CO on the P-dimer-terminated InP(100)-(2×2) surface with one H on each dimer, molecular adsorption, coverage 0.72 nm⁻² by r2SCAN+rVV10 (remark: at best metastable, as a reacted form is lower in r2SCAN+rVV10; a bond of the surface opens) => shortest bond length between an C atom of the adsorbate and an P atom of the surface 1.66 Å, maximum adsorption-induced C–O bond length change 0.035 Å